Computed values

MgTaCu4 [F-43m], +0.75% biaxial strain in the (001) plane; EAM (force field); average volume per atom: 14.5 Å³/atom
tetragonal CoIr<sub>2</sub>W [P4/mmm]; r2SCAN meta-GGA; formation energy: -0.13 eV atom⁻¹
tetragonal Cu<sub>8</sub>Ga<sub>4</sub>Mn<sub>2</sub>TiZr [I4/mmm]; PET-OMat-S (machine-learned potential) (remark: without LO-TO splitting); highest-frequency Γ mode without LO–TO splitting: 260 cm-1
Hf2ZrTiSi4 [Pm]; r2SCAN meta-GGA; formation energy: -0.86 eV atom⁻¹
orthorhombic InN<sub>4</sub>ScY<sub>2</sub> [Pmmm]; r2SCAN meta-GGA; electron effective mass m*: 0.26 m_e
monoclinic NbS<sub>5</sub>Se<sub>3</sub>Sn<sub>2</sub>Ti [Pm]; r2SCAN+D3(BJ); electronic density of states near the Fermi level (within about 0.4 eV): 0.238 states/eV per atom
Ba3SrV2O8 [Amm2]; v2-sregTM; magnetic moment per atom: 0.14 μ_B/atom
trigonal As<sub>2</sub>Bi<sub>4</sub>Se<sub>3</sub> [P-3m1], +1.5% uniaxial strain along [1-100], other dimensions held; r2SCANh; calculated band gap: 0.89 eV